First-principles data

formula	space group	system	theory	remark	equilibrium activation energy of diffusion by Rh vacancies, from its most stable site (Rh-rich) [eV]	equilibrium activation energy of diffusion by Rh vacancies, from its most stable site (Al-rich) [eV]
Al1 Rh1	No. 221	Ta dissolved, Δμ_i ≤ 0 and vacancy E_f ≥ 0 as the only bounds on the rich limits, no limits from other compounds	RPBE on r2SCAN geometries	the same calculation in r2SCAN missed its lab check; this route is in doubt	7.84	3.11